Computed values

Task: estimate the vdW-DF-cx result for a neutral interstitial H atom (H<sub>i</sub>) in Ba<sub>6</sub>Na<sub>16</sub>N in Im-3m (cell size N<sub>atoms</sub> = 46).
Answer: near-Fermi-level density of states (DOS, window half-width ≈ 0.4 eV) 0.710 states/eV per atom

Task: estimate the OFR2 result for a neutral N monovacancy (VN) (next to 5 Ta) in MoTa<sub>2</sub>N<sub>3</sub> in Pmc2<sub>1</sub> (24-atom supercell, referenced to the pure elements) (remark: doubtful: it includes the strain energy of another functional's geometry).
Answer: formation energy E<sub>f</sub> 3.4 eV

Task: estimate the SOGGA11 result for a Cd-for-Al substitution (CdAl) in AlCu<sub>2</sub>AgS<sub>4</sub> in I-42m (1-in-4 replacement).
Answer: substitution energy E<sub>sub</sub> 2.6 eV

Q: What does PBEsol give for TlHg<sub>2</sub>WF<sub>6</sub> in Immm?
A: The heat of formation is -1.8 eV atom⁻¹.

Q: What does MS1 give for In3TaO4 in Imm2 (remark: doubtful)?
A: The average electron effective mass is 0.44 m0.

Task: estimate the HSE06 result for the (11-20) NbZnF<sub>6</sub> surface in P312 (12.5 Å thick).
Answer: work function 5.3 eV

Task: estimate the rVV10 result for monoclinic Sc2SeSTe in Cm.
Answer: ΔE<sub>mix</sub> vs. R3m Sc<sub>2</sub>Se<sub>2</sub>Te and R3m Sc<sub>2</sub>S<sub>2</sub>Te 7.489 meV atom⁻¹

Q: What does PBEsol give for a neutral Al vacancy in Cu2ZnAlTe4 in I-42m (32-atom cell)?
A: The near-Fermi-level density of states (DOS, window half-width ≈ 0.4 eV) is 0.537 states/eV per atom.

Task: estimate the PBEsol result for ordered Ta<sub>0.5</sub>Nb<sub>0.5</sub>Pd<sub>3</sub> in P-6m2.
Answer: heat of formation -0.5 eV atom⁻¹

Q: What does r2SCAN give for In substituting for Sn in Ti4C2GeSn in P-6m2 (1 in 4)?
A: The substitution energy E<sub>sub</sub> is -0.1 eV.

Q: What does r2SCAN give for GaMn<sub>2</sub>W in Fm-3m?
A: The magnetic moment is 1.3 μ_B/atom.

Q: What does r2SCAN give for the (010) PtCo<sub>3</sub>Fe surface in P2<sub>1</sub>/m (3.6 Å thick)?
A: The surface formation energy is 2.2 J m-2.